Simulation summary

formula & space group & case & theory & remark & result \\
\hline
Mg3ZnSe3Te & Pm & - & PBEsol & - & hole effective mass m$_h$* harmonically averaged over directions 0.370 m_0 \\
orthorhombic RuPuB$_4$ & Cmmm, #65 & - & TM & not the ground state & net magnetic moment μ 0.8 μB per atom \\
monoclinic NiW$_2$TiSi$_4$ & Pm, #6 & uniaxial [010] strain of -1.2% & r2SCAN & - & lattice constant a 4.779 Å; unit-cell edge length b 3.966 Å; cell length c 5.840 Å; crystal density 8.934 g/cm3; average nearest-neighbour interatomic distance 2.400 Å; minimum first-shell distance around Ti 2.556 Å \\
monoclinic SnCu$_2$Te$_3$ & Cc, #9 & P1 ordering & PET-OMat-S (machine-learned potential) & - & configurational energy (Imm2 ordering taken as zero) 0.641 meV atom⁻¹ \\